Ti(CH₃)* dissociation to Ti* + CH₃* over Si/Ti-terminated Ti₅Si₃(0001) / rev-vdW-DF2 / d(Ti–C) at the transition state for the bond being cleaved: 2.93 angstrom / absolute value of the transition-state imaginary frequency, frozen slab: 105 cm^-1 / net Bader charge of the adsorbate at the transition state: 0.28 e / ZPE correction to the forward barrier: -0.03 eV
the reaction Ti(N(CH3)2)3(Cp)* → Ti(N(CH3)2)3* + (Cp)* on N/Ti-terminated TiN(100) / rev-vdW-DF2 (remark: the saddle is mainly another motion than the bond's breaking) / d(Ti–C) at the transition state for the bond being cleaved: 2.30 angstrom / absolute value of the transition-state imaginary frequency, frozen slab: 52 cm^-1 / net Bader charge of the adsorbate at the transition state: -0.45 e / ZPE correction to the forward barrier: -0.04 eV